MgZrAl, (10-10) film, about 14 Å thick (on the ordered crystal's own axes), with In for the outermost Al by HSE06 (remark: doubtful: the average over energy may be far from the value at the Fermi level itself, and can even change the other way) → density of states within about 0.2 eV of the Fermi energy 0.581 states/eV per atom
Br2 H4 Mg1 O2 [C2/m], neutral native oxygen interstitial, supercell of 27 atoms by HSE06 → calculated largest energy gap near the Fermi level 4.626 eV, calculated occupied-unoccupied gap 4.626 eV
C1 Ga1 Ti2 [R-3m], neutral carbon antisite on the gallium site, supercell of 64 atoms by r2SCAN+SOC → density of states within about 0.4 eV of the Fermi energy 0.382 states/eV per atom
Hf3Ta2S2Se8 [Cm], neutral Ta vacancy (next to 1 S and 5 Se), 30-atom cell, from the pure elements by r2SCAN+rVV10 (remark: doubtful: it includes the strain energy of another functional's geometry) → formation energy E_f 3.52 eV